First-principles data

| Crystal | Symmetry | Case | Functional | Remark | Result |
|---|---|---|---|---|---|
| cubic GaAs | - | complex of a Si-for-As substitution and a Ga-on-As antisite, charge 0, spin 1/2, about C1 symmetry, nucleus: Ga with 3 As at 2.43 to 2.47 Å and 1 Ga at 2.52 Å, 2.52 Å from the atom with the most spin | DD-PBE0 on HSE06 geometries | sensitive to the k-mesh; the isotropic part lacks core polarization | ⁶⁹Ga isotropic hyperfine coupling 169 MHz; anisotropic part (A∥ − a_iso)/2 of the ⁶⁹Ga hyperfine interaction 42.8 MHz |
| Ti | P63/mmc, no. 194 | Zn diffusing interstitially | PBEsol on r²SCAN geometries | not checked against measurements; activation energies built on it missed their lab check | Em (3D) 0.50 eV; Em for the direct interstitial mechanism, solute never residing on a host site 0.11 eV |
| wurtzite AlN | P63mc | Li on Al's site next to Mg on Al's site, charge -1, spin 1, about Cs symmetry, nucleus: Al with 4 N at 1.85 to 1.91 Å, 1.85 Å from the atom with the most spin, mean of 2 alike | r²SCAN on HSE06 geometries | - | ²⁷Al quadrupolar coupling constant 4.37 MHz; local spin population from Voronoi analysis -0.003 electrons |
| amorphous In-Ga-Zn oxide (In:Ga:Zn = 1:4:1) | - | O atom (bonded to 2 In and 1 Ga at 1.87 to 2.18 Å), defect-free, quenched sample 6 | DFT-r2SCAN | such values missed their lab check; a learned potential made the glass | ¹⁷O quadrupolar coupling constant C_Q 5.34 MHz; quadrupolar asymmetry parameter ηQ 0.72 |